First-principles data

crystal & symmetry & theory & ε″ (interband, 3 eV) & ε″ (interband, 5 eV) \\
\hline
orthorhombic Y3SnS2 & Immm & r²SCAN & 8.2 & 6.5 \\